DFT results

At the r²SCAN shifted to the HSE06 gap level, K2MnCr2S6 (space group C2/m) shows a refractive index at long wavelengths of 2.80, an electronic permittivity of 7.84, a refractive index at 589 nm of 2.99, a birefringence at long wavelengths of 0.493, a birefringence at 589 nm of 1.099 and an onset of direct absorption at 1 per μm of 1.43 eV.
According to DFT-r2SCAN, Ta2RhC (space group R-3m) has an interband ε2 (3 eV) of 15 and an interband ε2 (5 eV) of 11.
According to r²SCAN+U+rVV10 shifted to the HSE06 gap, (NH4)2CrF6 (space group P-3m1) has an onset of direct absorption at 1 per μm of 4.94 eV, a calculated onset above band gap of 1.78 eV, an onset of direct absorption at 10 per μm of 5.04 eV, a direct absorption at 589 nm of 0.00 per μm and an efficiency of an ideal solar cell 0.5 μm thick by direct absorption of 1.0 %.
At the DFT-r2SCAN level, YIn3S6 (space group P21/m) shows an electron mass (at 10° from [10−1]) of 0.21 m_e, an electron mass (along b) of 0.22 m_e and an electron mass (at 8° from [101]) of 0.31 m_e.